Pd2NiPtGe4 [Pm] (+3% biaxial strain in the (100) plane) was studied in SevenNet-l3i5 (machine-learned potential), where its energy relative to the unstrained cell equals 9.622 meV/atom and its mean in-plane stress, positive in tension equals 3.258 GPa.